First-principles data

## strontium calcium bismuth oxide (Sr2Ca2Bi2O) in I4/mmm, tetragonal
r2SCAN results
ΔH_f: -1.78 eV atom⁻¹